First-principles data

crystal & system & theory & remark & enthalpy minus the summed enthalpies of the isolated reactants, all at 298 K [kJ mol⁻¹] \\
\hline
the product complex of the gas-phase ligand exchange TaF5 + Al(C2H5)3 → Ta(C2H5)F4 + Al(C2H5)2F & singlet & PW6B95-D3(BJ)//ωB97X-D3(BJ) & not checked against measurements & -178.8 \\
the reactant complex of the gas-phase oxidative addition Ru(C6H6) + H2O → RuH(C6H6)(OH) & triplet & ωB97M-V//ωB97X-D3(BJ) (ωB97X-V for some structures) & not checked against measurements & -47.5 \\
the product complex of the gas-phase reaction C6H5NH2 + Si(OH)3(Si(OH)3) → SiH(OH)3 + Si(OH)3(NHC6H5) & singlet; second reactant: a molecular model of an oxygen vacancy, which is an Si-Si bond; surface modeled: silica & PBE0-D3(BJ)//ωB97X-D3(BJ) & not checked against measurements & -135.1 \\
reactant-side complex (gas-phase silylation, RhCl(PF₃)₂ + Si₂H₆ → Rh(SiH₃)(PF₃)₂ + SiH₃Cl) & singlet & ωB97M-V//ωB97X-D3(BJ) & not checked against measurements & -134.9 \\
ligand-transfer intermediate in the gas-phase reaction TiF₄ + AlH(CH₃)₂ → TiHF₃ + Al(CH₃)₂F & singlet, with both the old and the new bonds & ωB97M-V//ωB97X-D3(BJ) & not checked against measurements & -95.7 \\
entrance-channel complex of the gas-phase SiH₄ + O → SiH₃ + OH abstraction & triplet & r2SCAN-D4//ωB97X-D3(BJ) & not checked against measurements & -2.0 \\
reactant complex of the gas-phase ligand exchange AlH(CH3)2 + SiH3N(CH3)2 → AlH(N(CH3)2)(CH3) + SiH3CH3 & singlet & ωB97M-V//ωB97X-D3(BJ) & not checked against measurements & -101.5 \\
CuCl···H₂O precursor complex on the gas-phase oxidative-addition pathway to CuH(OH)Cl & singlet & r2SCAN-D4//ωB97X-D3(BJ) & not checked against measurements & -124.1 \\
reactant complex of the gas-phase protolysis Ni(tmeda)Cl2 + CH3OH → Ni(tmeda)(CH3O)Cl + HCl & triplet; tmeda: tetramethylethylenediamine & r2SCAN-D4//ωB97X-D3(BJ) & not checked against measurements & -56.5 \\
product-side complex on the gas-phase silylation pathway from GaF₃ + Si₂H₆ to Ga(SiH₃)F₂ + SiH₃F & singlet & PW6B95-D3(BJ)//ωB97X-D3(BJ) & not checked against measurements & -137.9 \\
the reactant complex of the gas-phase reaction Hf(CH3O)(MeCp)2(CH3) + SiH3NHSiH3 → Hf(N(SiH3)2)(CH3O)(MeCp)2 + CH4 & singlet; second reactant: a molecular model of an imide bridge; surface modeled: silicon nitride & PBE0-D3(BJ)//ωB97X-D3(BJ) & not checked against measurements & -33.3 \\
complexed product pair [MoO₂Br···SiBr(NH₂)₃] from the reaction of MoO₂Br₂ with Si(NH₂)₃ in the gas phase & doublet; second reactant: a molecular model of a K centre, which is a threefold Si with an unpaired electron; surface modeled: silicon nitride & PBE0-D3(BJ)//ωB97X-D3(BJ) & not checked against measurements & -224.5 \\
encounter complex in the gas-phase protolytic reaction of ScBr₃ with HCl yielding ScBr₂Cl and HBr & singlet & PBE0-D3(BJ)//ωB97X-D3(BJ) & not checked against measurements & -59.4 \\
reactant complex of the gas-phase protolysis Rh(acac)(cod) + HI → Rh(cod)I + Hacac & singlet; Hacac: acetylacetone (enol), acac: acetylacetonate, cod: 1,5-cyclooctadiene & PBE0-D3(BJ)//ωB97X-D3(BJ) & not checked against measurements & -46.6 \\
complexed product pair [SiCl₂(OCH₃)(CH₂CH₂CH₃)···SiCl(OSiH₃)₃] from the reaction of SiCl₃(CH₂CH₂CH₃) with Si(OCH₃)(OSiH₃)₃ in the gas phase & singlet; second reactant: a molecular model of a methoxy group; surface modeled: silica & r2SCAN-D4//ωB97X-D3(BJ) & not checked against measurements & -31.6 \\
ligand-transfer intermediate in the gas-phase reaction In(CH₃)₃ + AlH₃ → InH(CH₃)₂ + AlH₂(CH₃) & singlet, with both the old and the new bonds & ωB97M-V//ωB97X-D3(BJ) & not checked against measurements & -104.9 \\